Calculated properties

compound  system  method  lowest Wiberg bond order from Sn to the ligand's phenolic O  highest Wiberg bond order from Sn to the ligand's phenolic O  lowest Sn–OH Wiberg bond index  WBI_max(Sn–OH)
[Sn(C6H4O2)(OH)2]2− in water  distorted seesaw, singlet, ligand bound by 2 phenolic O; ligand, in any protonation state: catecholate  ωB97M-V/SMD//B3LYP-D4 with no outer waters  0.30  0.46  0.46  0.54